DFT results

* bare InP(110) surface, reaction H2Se(g) → SeH* + H* (dissociative adsorption; SeH goes to the In atom and H to the P atom) at two bonded surface atoms (bare In and bare P), 1.47 nm² cell: HSE06-D3(BJ)//r2SCAN+rVV10 (remark: not checked against measurements) binding energy before reaction (negative if bound) -1.05 eV, ΔE_rxn from the separated reactants to the product -1.53 eV
* chlorine-treated α-Al₂O₃(0001) carrying 5.1 terminal Cl/nm² and 5.1 bridging OH/nm², reaction O-H* + Ta(NMe2)5 → O-Ta(NMe2)4* + HNMe2 (first ligand exchange), 1.37 nm² cell: ωB97M-V//r2SCAN+rVV10 (remark: not checked against measurements) binding energy before reaction (negative if bound) -0.63 eV, reaction energy from separated reactants to separated products, best site found 0.31 eV
* H-terminated Ge(100)-(2×1) (one H per dimer atom), etch step (*Ge)2(*GeH)Ge(CH3) + HF(g) → (*Ge)2GeF(CH3) + *GeH2 (HF breaking the Ge-Ge dimer bond), 1.28 nm² cell: HSE06-D3(BJ)//r2SCAN+rVV10 with a ωB97M-V cluster correction (remark: not checked against measurements) binding energy of the reactant to the surface (negative if bound) -0.15 eV, reaction energy ΔEr (product relative to isolated reactants) -0.43 eV
* α-cristobalite SiO₂(101) slab with 4.9 single Si–OH groups per square nanometer of surface, reaction Ta-O-H* + TiCl4 → Ta-O-TiCl3* + HCl (next cycle's ligand exchange; following O-H* + TaCl5 → O-TaCl4* + HCl and then O-TaCl4* + H2O → O-TaCl3(OH)* + HCl and then O-TaCl3(OH)* + H2O → O-TaCl2(OH)2* + HCl and then O-TaCl2(OH)2* + H2O → O-TaCl(OH)3* + HCl and then O-TaCl(OH)3* + H2O → O-Ta(OH)4* + HCl; the grafted Ta is bonded to one O and one OH of the surface), 1.63 nm² cell: RPBE//r2SCAN+rVV10 (remark: not checked against measurements) initial-state adsorption energy ΔE_ads (negative if energetically favourable) -0.11 eV, overall reaction energy ΔE (isolated reactants → isolated products) 0.07 eV, ΔE_rxn from separated reactants to products still adsorbed on the surface 0.37 eV, E_des of the gas-phase product -0.30 eV
* hydroxylated monoclinic HfO₂(1̄11) with 2.3×10¹⁴ cm⁻² terminal and 2.3×10¹⁴ cm⁻² bridging OH groups, reaction O-Ta(NtBu)(NEt2)2* + H2O → O-Ta(NtBu)(NEt2)(OH)* + HNEt2 (co-reactant's ligand exchange; following O-H* + Ta(NtBu)(NEt2)3 → O-Ta(NtBu)(NEt2)2* + HNEt2; the grafted Ta is bonded to two O of the surface), 1.31 nm² cell: r2SCAN+rVV10 (remark: not checked against measurements) binding energy before reaction (negative if bound) -1.27 eV, reaction energy ΔE, separated reactants → separated products -0.84 eV, reaction energy from separated reactants to separated products, best site found -1.03 eV, reaction energy to the adsorbed product state, referenced to the separated reactants, before desorption -1.17 eV, desorption energy of the gas-phase product 0.33 eV
* CdF₂(111), ligand transfer F* + AlCl(CH3)2 → Cl* + AlF(CH3)2, which hands Cl to a top Cd atom (originally bonded to 7 F), 1.50 nm² cell: ωB97M-V//r2SCAN+rVV10 (remark: not checked against measurements) initial-state adsorption energy E_ads (negative values indicate binding) -1.96 eV, overall reaction energy, separated reactants to separated products -0.98 eV
* amorphous Si₂N₂O surface with 1.7 NH₂/nm², 3.4 OH/nm² and 3.4 NH/nm², etch step (*NH)2(*O)Si(OH) + HF(g) → (*NH)2SiF(OH) + *OH (HF breaking the Si-O back bond), at the Si that starts bonded to O at 1.62, O at 1.66, N at 1.70 and N at 1.73 Å, whose 1.66 Å bond breaks, 1.18 nm² cell: HSE06-D3(BJ)//r2SCAN+rVV10 (remark: not checked against measurements; one patch of a glass that a learned potential made; one site of one small amorphous model; the surface is metastable, as it has a lower form) binding energy of the reactant to the surface (negative if bound) -0.85 eV
* (2×1) phase of Cl-covered Ge(001), reaction Si2H6(g) + Cl* → SiH3* + SiH3Cl(g) (exchange with a surface group; the two bonds swap partners) at a surface Sn atom next to Ge, 2.56 nm² cell: r2SCAN+rVV10 (remark: not checked against measurements) binding energy before reaction (negative if bound) -0.33 eV, reaction energy ΔE, separated reactants → separated products -0.68 eV, reaction energy to the adsorbed product state, referenced to the separated reactants, before desorption -0.77 eV, desorption energy of the gas-phase product 0.09 eV
* otherwise H-covered diamond(110), reaction C2H4(g) → C2H4* (addition to dangling bonds; one C atom bonds to the bare site) at a bare C atom, a neighbouring C bears H, 1.07 nm² cell: HSE06-D3(BJ)//r2SCAN+rVV10 (remark: not checked against measurements) binding energy before reaction (negative if bound) -0.23 eV, ΔE_rxn from the separated reactants to the product -0.13 eV
* OH-terminated anatase TiO₂(001) with 4.7 terminal OH groups per nm², reaction OH* + MeOH → OMe* + H2O (surface group's replacement), 1.28 nm² cell: r2SCAN+rVV10 (remark: not checked against measurements) binding energy before reaction (negative if bound) -0.82 eV, reaction energy ΔE, separated reactants → separated products -0.21 eV, reaction energy to the adsorbed product state, referenced to the separated reactants, before desorption -0.62 eV, desorption energy of the gas-phase product 0.41 eV
* hydroxylated bixbyite In₂O₃(111), OH_br density = 3.4 nm⁻² (br = bridging), reaction O-H* + InMe2(dmp) → O-InMe(dmp)* + CH4 (first ligand exchange; dmp = 3-dimethylaminopropyl), 1.78 nm² cell: r2SCAN+rVV10 (remark: not checked against measurements; a bond of the adsorbed molecule has already changed) binding energy before reaction (negative if bound) -1.46 eV
* Si₃N₄ (amorphous, surface F: 4.3 nm⁻², surface NH: 4.3 nm⁻²), etch step (*N)3SiF + FNO(g) → (*N)2SiF2 + *N(NO) (FNO breaking the Si-N back bond), at the Si that starts bonded to F at 1.58, N at 1.73, N at 1.77 and N at 1.80 Å, whose 1.77 Å bond breaks, 1.16 nm² cell: RPBE//r2SCAN+rVV10 (remark: not checked against measurements; one patch of a glass that a learned potential made; one site of one small amorphous model; the surface is metastable, as it has a lower form) binding energy of the reactant to the surface (negative if bound) -0.02 eV, product energy relative to the separated reactants at the best site found -0.56 eV
* ZnF₂(110), ligand transfer F* + AlCl3 → Cl* + AlFCl2, which hands Cl to a top Zn atom (originally bonded to 5 F), 1.65 nm² cell: r2SCAN+rVV10 (remark: not checked against measurements) initial-state adsorption energy E_ads (negative values indicate binding) -2.89 eV, overall reaction energy, separated reactants to separated products -0.49 eV
* 2×1-reconstructed Si(001) with rebonded SB steps, otherwise H-terminated, reaction SiH3CH3(g) → SiH3* + CH3* (dissociative adsorption) at the two atoms of the upper terrace's last dimer (bare Si and bare Si), 4.73 nm² cell: r2SCAN+rVV10 (remark: not checked against measurements; a bare dimer is flat rather than buckled in some state) binding energy before reaction (negative if bound) -0.33 eV, ΔE_rxn from the separated reactants to the product -2.28 eV
* GaF₃(011̄2) + 1 GaF₃ unit, ligand transfer F* + HCl → Cl* + HF, which hands Cl to the added Ga atom (originally bonded to 6 F), 2.01 nm² cell: r2SCAN+rVV10 (remark: not checked against measurements) initial-state adsorption energy E_ads (negative values indicate binding) -0.29 eV, reaction energy with the surface in its lowest-energy configuration found, separated reactants to separated products -0.31 eV
* (1̄11) surface of monoclinic ZrO₂, hydroxylated with 4.5 bridging OH per nm², reaction O-H* + ZnEt2 → O-ZnEt* + C2H6 (first ligand exchange), 1.33 nm² cell: rev-vdW-DF2//r2SCAN+rVV10 (remark: not checked against measurements; includes a rearrangement of the surface) initial-state adsorption energy ΔE_ads (negative if energetically favourable) -1.10 eV